At the DD-PBE0 on HSE06 geometries level, a Ru_Ga center in GaN (gallium mononitride) (charge -1, spin 2, about Cs symmetry, nucleus: Ru with 4 N at 2.13 to 2.16 Å, part of the defect and with the most spin) (remark: transition-metal guests' couplings missed their lab check; the ground state is unsure; the orbital term is left out, and may be large) shows an isotropic ¹⁰¹Ru hyperfine coupling a of 60.5 MHz and an axial ¹⁰¹Ru hyperfine coupling b (A∥ = a + 2b) of -8.72 MHz. According to DFT-HSE06, a Ru_Si center in 4H-carborundum (P63mc) (4H polytype, charge +1, spin 1/2, on the hexagonal site of Si, about C1 symmetry, nucleus: Ru with 4 C at 1.95 to 1.97 Å, part of the defect and with the most spin) (remark: transition-metal guests' couplings missed their lab check; sensitive to the k-mesh; rough, as it's sensitive to the k-mesh; the orbital term is left out, and may be large) has an isotropic ¹⁰¹Ru hyperfine coupling a of 47.6 MHz and an axial ¹⁰¹Ru hyperfine coupling b (A∥ = a + 2b) of 26.1 MHz.